Computed values

compound, case, method, "change in vacuum level on surface modification, aligned to the potential in the slab interior [eV]"
fluorinated MgO(111) with a bridging-F density of 13.1 nm⁻² and a HF coverage of 1.1 nm⁻², 0.92 nm² cell, rev-vdW-DF2//r2SCAN+rVV10, 0.80